Simulation summary

With optB88-vdW//rev-vdW-DF2, we obtain for the reaction SiClI3* → SiClI2* + I* on Si-terminated TaSi2(10-12) (remark: not checked against measurements; the surface itself rearranges) a reaction energy (each species adsorbed separately) of -1.60 eV.
Calculations on the reaction Mo(NMe2)4 → Mo(NMe2)3* + NMe2* (opening one of the surface's Si-Si bonds; Mo(NMe2)4 = tetrakis(dimethylamido)molybdenum) on Si(100)-(2×1), with one H on each dimer atom (1.18 nm² cell) with r2SCAN+rVV10 (remark: not checked against measurements) yield a reaction energy (from the separated reactants to the adsorbed products) of -0.50 eV.
Calculations on the splitting of CH₃NCH* into CH₃N* and CH* on the silicon-terminated (021) face of ZrSi₂ (c the shortest axis, b the longest) with rev-vdW-DF2 (remark: not checked against measurements) yield a reaction energy (each species adsorbed separately) of -1.04 eV.
With optB88-vdW//r2SCAN+rVV10, we obtain for the reaction CF3COOH → C2OF3* + O* + H* (in which further bonds part too) on pristine W(110) (slab cell with a surface area of 1.13 nm²) (remark: not checked against measurements; other bonds change too) a reaction energy (from the separated reactants to the adsorbed products, with the surface annealed) of -4.83 eV.
With rev-vdW-DF2//r2SCAN+rVV10, we obtain for the reaction N-H* + HfCpCl3 → N-Hf(C5H5)Cl2* + HCl (HfCpCl3 = trichloro(cyclopentadienyl)hafnium) on non-crystalline Si₃N₄ with 4.3 surface NH₂ and 4.3 surface NH per square nanometer (slab cell with a surface area of 1.16 nm²) (remark: not checked against measurements; its edge-sharing tetrahedra may be unusually reactive; one patch of a glass that a learned potential made; the slab has a lower form) a reaction energy (from the separated reactants to the separated products) of -0.13 eV.
Calculations on *CH₃OH + *F → *CH₃O + *HF on Ir(111) with optB88-vdW//rev-vdW-DF2 (remark: not checked against measurements) yield a reaction energy (each species adsorbed separately) of 0.28 eV.
Calculations on the reaction IiPr → C9H15N2* + H* (by C-H scission, on the surface's metal atoms; IiPr = 1,3-diisopropylimidazol-2-ylidene) on pristine TiN(100) (slab cell with a surface area of 1.16 nm²) with rev-vdW-DF2//r2SCAN+rVV10 (remark: not checked against measurements) yield a reaction energy (from the separated reactants to the adsorbed products) of -1.12 eV.
With r2SCAN+rVV10//rev-vdW-DF2, we obtain for the dissociation of adsorbed MoO₂Cl into adsorbed MoO₂ and Cl on Mo(321) (remark: this method puts whole depositions too far uphill) a reaction energy (each species adsorbed separately) of -1.04 eV.
With rev-vdW-DF2, we obtain for the reaction CH2C* → CH2* + C* on Al/Sc-terminated Al3Sc(111) (remark: not checked against measurements; an adsorbed atom has sunk below the surface) a reaction energy (each species adsorbed separately) of -0.61 eV.
Calculations on the reaction [C4H10O3Si]H* + Ru(EtCp)2 → [C4H10O3Si]Ru(EtCp)* + EtCpH (Ru(EtCp)2 = bis(ethylcyclopentadienyl)ruthenium) at a full inhibitor layer of butyltrihydroxysilane (bound by Si(nBu)(OH)3 → SiC4H11O3* + H*; 2.8 per nm²), less one molecule per cell, on methyl-terminated amorphous SiO₂ with residual OH (2.8 Si-CH₃ and 1.4 OH per nm²), a model of SiOCH (slab cell with a surface area of 1.45 nm²) with optB88-vdW//r2SCAN+rVV10 (remark: not checked against measurements; one patch of a glass that a learned potential made; the slab may have a lower form) yield a reaction energy (from the separated reactants to the adsorbed products) of -0.08 eV.
Calculations on the reaction cyclo[CH2CH2CH2CH2CH2]* → cyclo[CH2CH2CH2CH2CH]* + H* on Mo/N-terminated β-Mo2N(001) with optB88-vdW//rev-vdW-DF2 (remark: not checked against measurements) yield a reaction energy (each species adsorbed separately) of -0.12 eV.
With RPBE//rev-vdW-DF2, we obtain for cyclo[C(C(CH₃)₂)CHCHC(CH₃)CHCH]_ad → cyclo[C(C(CH₂)(CH₃))CHCHC(CH₃)CHCH]_ad + H_ad on the (0001) surface of Ru (remark: not checked against measurements) a reaction energy (each species adsorbed separately) of -0.31 eV.
Calculations on SiF₃CH₃* → CH₃* + SiF₃* on Si-terminated RhSi(011) (MnP-type, b < a < c) with optB88-vdW//rev-vdW-DF2 (remark: not checked against measurements) yield a reaction energy (each species adsorbed separately) of -0.75 eV.
With r2SCAN+rVV10//rev-vdW-DF2, we obtain for iodine transfer from adsorbed SiIOCH(CH₂N(CH₃)₂)(CH₃) to the Ni-terminated δ-Ni₂Si(100) surface (b < a < c cell) leaving adsorbed SiOCH(CH₂N(CH₃)₂)(CH₃) (remark: not checked against measurements) a reaction energy (each species adsorbed separately) of -0.68 eV.
With r2SCAN+rVV10//rev-vdW-DF2, we obtain for the reaction SiF2I* → SiF2* + I* on Si-terminated IrSi(011) (axes b < a < c) (remark: not checked against measurements) a reaction energy (each species adsorbed separately) of -0.64 eV.
Calculations on the reaction Mo((CH3)3CN)2* → Mo(CH3C(CH2)(CH3)N)((CH3)3CN)* + H* on Si-terminated tetragonal MoSi2(112) with rev-vdW-DF2 (remark: this method puts whole depositions too far uphill) yield a reaction energy (each species adsorbed separately) of -0.51 eV.
Calculations on the reaction F* + H* → HF(g) (recombinative desorption) at an atom of a step's edge and the lower terrace's nearest (Si-F and C-H) on stepped 4H-SiC(0001̄) surface with bilayer steps, H-terminated except at the reaction site (lateral cell area of 2.62 nm²) with RPBE//r2SCAN+rVV10 (remark: not checked against measurements; a state with two lone dangling bonds may have a lower, spin-polarized form) yield a reaction energy (to the separated products) of 4.45 eV, a reaction energy (to the adsorbed products, before desorption) of 4.50 eV and a desorption energy of the gaseous product of -0.05 eV.
Calculations on the dissociation of adsorbed CH₃N(CH₂)NH₂ into adsorbed CH₃N(CH)NH₂ and H on Rh(111) with RPBE//rev-vdW-DF2 (remark: not checked against measurements) yield a reaction energy (each species adsorbed separately) of 0.04 eV.
With optB88-vdW//r2SCAN+rVV10, we obtain for the reaction pyridine → C5H4N* + H* (by C-H scission) on bare Cu(111) (0.88 nm² cell) (remark: not checked against measurements) a reaction energy (from the separated reactants to the adsorbed products) of -0.32 eV.
Calculations on the reaction SnCl4 → SnCl3* + Cl* on H-passivated Ge(100)-2×1 with each dimer atom bonded to one H (slab cell with a surface area of 1.28 nm²) with HSE06-D3(BJ)//r2SCAN+rVV10 (remark: not checked against measurements) yield a reaction energy (from the separated reactants to the adsorbed products) of -1.04 eV.
With r2SCAN+rVV10, we obtain for the reaction O-H* + butanal → O-(butanal·H)* on amorphous WO₃, OH coverage 4.1 nm⁻² (native WOx model) (slab cell with a surface area of 1.46 nm²) (remark: not checked against measurements; one patch of a glass that a learned potential made) a reaction energy (from the separated reactants to the adsorbed products) of -0.79 eV.
Calculations on amidinate ligand loss Al(Me-amd)(C₂H₅)₂* → Al(C₂H₅)₂* + Me-amd* on mixed Al/Ir-terminated IrAl(110) (Me-amd: N,N'-dimethylacetamidinate) with RPBE//rev-vdW-DF2 (remark: this method puts whole depositions too far uphill) yield a reaction energy (each species adsorbed separately) of -0.29 eV.
Calculations on cyclo[CCHCHCHCH]* ⟶ cyclo[CCCHCHCH]* + H* on NbSi₂(101̄2) with Si termination with r2SCAN+rVV10//rev-vdW-DF2 (remark: not checked against measurements; the surface itself rearranges) yield a reaction energy (each species adsorbed separately) of -0.51 eV.
With optB88-vdW//rev-vdW-DF2, we obtain for the elementary step RuI₂* → RuI* + I* on the Ru/Si-terminated (110) surface of RuSi in the CsCl structure type (remark: this method puts whole depositions too far uphill) a reaction energy (each species adsorbed separately) of 0.49 eV.